Calculated properties

compound & symmetry & functional & remark & result \\
\hline
Pt3S4Y & Pm-3n, no. 223 & r2SCAN+rVV10 & - & calculated density 9.16 g/cm³; decomposition energy ΔE_d (compound minus competing phases) 82 meV per atom; cohesive energy per atom 5.38 eV per atom; total DOS at the Fermi energy 0.43 per eV per atom \\
CaF4Mg & I4_1/a, no. 88 & DFT (r2SCAN) & - & volume per atom 12.4 Å³ per atom \\
AlOCl & Pmmn & DFT (r2SCAN) & - & theoretical E_g 6.62 eV \\
Zn2ZrON2 & P3m1 & HSE06+D3 & - & volume per atom 12.0 Å³ per atom \\
Y2ZnO3S & P63mc & DFT (r2SCAN) & - & volume per atom 15.5 Å³ per atom \\
Ru: the Ru(0001) surface with 2 Cl and 1 Cu added, and 1 Ru removed, structure 28303e & - & our DFT code (PBEsol) & - & E − E_initial -0.32 eV \\
S8TlV6 & P-3, no. 147 & DFT (r2SCAN) & - & calculated density 4.82 g/cm³; decomposition energy ΔE_d (compound minus competing phases) 3 meV per atom; cohesive energy per atom 4.79 eV per atom \\
Ca4Bi2Se & I-42d & PBE0 & - & PBE0 band gap 1.96 eV \\
N7Si4SrY & P6_3mc, no. 186 & DD-r2SCANH with spin-orbit coupling & - & theoretical E_g 4.97 eV \\
NaPdH & I4/mmm & DFT (r2SCAN) & - & ΔH_f -0.23 eV per atom \\
AcAg2Cl6K & P-1, no. 2 & r2SCAN+rVV10 & - & net magnetization 0.00 μB per atom \\
(111) silicon face of cubic SiC strained by +2.5% with two-thirds of its sites occupied by fluorine and the rest by chlorine & - & VASP (PBE) & counted from the hydrogen-terminated face & additional surface stress -0.430 N/m \\
Cs2Pt3Tl5 & P6/mmm, no. 191 & DFT (r2SCAN) & - & volume per atom 41.9 Å³ per atom \\
Al-doped 4H-SiC (N_Al = 10^18.4 cm⁻³, T_growth = 2200 °C, anion share = 1) & - & VASP (PBEsol with hybrid band edges) & - & log10 of the hole concentration in cm⁻³ 16.15; acceptor ionization energy 0.354 eV; log10 of the compensating charge density in cm⁻³ 15.15; supersaturation expressed as a chemical potential difference -1.52 eV \\
Lu2Se4Sn & Fd-3m, no. 227 & r2SCAN+rVV10 & - & ΔH_f -1.54 eV per atom \\
K2S3Si & C2/m, no. 12 & DD-r2SCANH & - & energy by which the lowest direct gap exceeds the band gap with the DD-r2SCANH functional 0.09 eV \\